Simulation summary

monoclinic FeCaSrN₂ [C2/m], constrained to the BaCaFeN₂ lattice | DFT-PBEsol | average nearest-neighbor distance 2.078 Å | Sr-site bond length averaged over the 4 nearest neighbours 2.682 Å
orthorhombic MnCu₂SbS₄ [Fmm2], 120° magnetic spiral | WC | net spin moment 0.0 μ_B/atom
rhombohedral Zn₄Cd₃HgTe₈ [R3m], strained +3.6% in shear between [0001] and [11̄00] | DFT-HSE06 | computed smallest direct gap 1.323 eV | E(ε) − E(0) 2.232 meV atom⁻¹ | shear stress 0.614 GPa
trigonal Pt₂ZrVS₈ [P3m1], P = 1.5 GPa | MVS | density of states within about 0.4 eV of the Fermi energy 0.259 states/eV per atom | spin polarization around the Fermi energy 72.17 % | largest single-site spin moment (m_max) 1.298 μB
cubic Al₄AgCo₃ [Im3̄m] | DFT-r2SCAN (remark: doubtful) | B0 151 GPa
MgS [P3m1] | HISS+SOC | computed smallest direct gap 5.070 eV | hole effective mass mh* harmonically averaged over directions 0.847 m_0
rhombohedral Ga₃IrZr₂ [R3̄m] | DFT-r2SCAN | density of states within about 0.2 eV of the Fermi energy 0.504 states/eV per atom
monoclinic Ge₂Bi₂Te₅ [Cm], +1.6% equibiaxial strain in (100) | DFT-r2SCAN | E(ε) − E(0) 3.992 meV atom⁻¹ | ⟨σ∥⟩ (tension positive) 1.209 GPa
orthorhombic iridium(IV) fluoride [Fdd2], -1% equibiaxial strain in (100) | DFT-r2SCAN | largest single-site spin moment (m_max) 0.697 μB | E(ε) − E(0) 0.834 meV atom⁻¹ | ⟨σ∥⟩ (tension positive) -0.574 GPa
monoclinic MgPd₅ [C2/m] | EAM (force field) | mean atomic volume 16 Å3/atom
monoclinic Au₈Fe₃ [C2/m], constrained to the Fe₃Pd₈ lattice | DFT-PBEsol | net spin moment 0.8 μ_B/atom
MnP-type tungsten monophosphide [Pnma] | DFT-HSE06 | density of states within about 0.2 eV of the Fermi energy 0.280 states/eV per atom | Hill shear modulus 140.9 GPa | Hill Young's modulus EH 355.7 GPa | polycrystalline Poisson's ratio ν (Hill average) 0.262 | polycrystalline longitudinal sound velocity 5.927 km/s | vt (polycrystal) 3.365 km/s
tetragonal ZnCuRhHf [I4̄m2] | RPA@r2SCAN | E_form -0.4 eV/atom
cubic MnTlBr₃ [Pm3̄m] | DFT-r2SCAN | mean atomic volume 30 Å3/atom
monoclinic Sb₂SSeTe [C2/m], -3% equibiaxial strain in (100) | vdW-DF2 | E(ε) − E(0) 14.15 meV atom⁻¹ | ⟨σ∥⟩ (tension positive) -2.401 GPa
monoclinic Hg₂MgS₃ [Cc], uniaxially strained by +1.2% along [010] | mTASK | computed smallest direct gap 1.931 eV
tetragonal ZnPtHfMg [P4₂/mmc], (001) biaxial strain, ε∥ = +3.6%, ε⊥ = 0 | HSEsol+SOC | computed band gap 0.0 eV
YAl2BP4 [Imm2] | MACE-MPA-0 (machine-learned potential) (remark: without LO-TO splitting) | highest optical phonon frequency at Γ 875 cm⁻¹
orthorhombic CoIr₅ [Amm2], moments aligned ↑↑↓↓ | DFT-r2SCAN (remark: doubtful) | energy relative to the state initialized with parallel spins 5.686 meV per Co atom
monoclinic MoSnSe₄ [Cm] | SCAN | 589 nm reflectivity 41.77 % | n(589 nm) 2.807 | extinction coefficient k at 589 nm 2.189 | n(193 nm) 1.269 | extinction coefficient k at 193 nm 2.399
orthorhombic TaTi₃C₃ [Cmcm], (010) biaxial strain, ε∥ = +1.6%, ε⊥ = 0 | PET-MAD-S 1.6 (machine-learned potential) | E(ε) − E(0) 8.620 meV atom⁻¹ | ⟨σ∥⟩ (tension positive) 7.199 GPa
orthorhombic ordered Cd₀.₅Zn₀.₅S [Pna2₁] | DFT (LDA) (remark: doubtful: it includes the strain energy of another functional's geometry) | E_form -0.8 eV/atom
orthorhombic NiNb₅ [Cmmm], uniaxially strained by +1% along [001] | DFT-r2SCAN | computed band gap 0.0 eV
monoclinic In₄SiS₄ [Cc], uniaxially strained by -1% along [010] | DFT-PBEsol | mean atomic volume 24 Å3/atom